DFT results

C [Fd-3m], Mg on C's site next to interstitial H, charge 0, spin 1/2, about Cs symmetry by DD-PBE0 on HSE06 geometries → net spin on all the C atoms 0.93 electrons, net spin on all the H atoms 0.01 electrons, net spin on all the Mg atoms 0.05 electrons